{"formula": "α-cristobalite SiO2(101) surface with 4.9 single silanol groups per nm²", "case": "band of the C-C stretch of CH3 bonded to C (mixed with the rock of CH3 bonded to C; skeletal bend at C bonded to three C and O; the higher in wavenumber of 2 such; 2 modes per cell) at the reacting site after the step O-HfCl3* + tBuOH → O-HfCl2(OtBu)* + HCl (earlier: HfCl4 binds at O-H and loses Cl as HCl), slab model with a cell area of 1.6 nm²", "xc": "rev-vdW-DF2", "remark": "not checked against measurements; the product may have lower forms", "IR intensity per cell from the dynamic dipole normal to the surface [km/mol]": 7.8}
{"formula": "V_OH defect (one H inside an O vacancy) in a-In-Sn-Zn-O with In:Sn:Zn = 4:1:1", "case": "q = +1, d(H–Zn) = 1.76 Å, d(H–Sn) = 1.81 Å, d_min(H···O) = 2.50 Å", "xc": "r2SCAN meta-GGA", "remark": "a learned potential made the glass; this method's wavenumbers just missed their lab check", "harmonic ν_max of H [cm⁻¹]": 1672, "Bader net charge on hydrogen [e]": -0.43}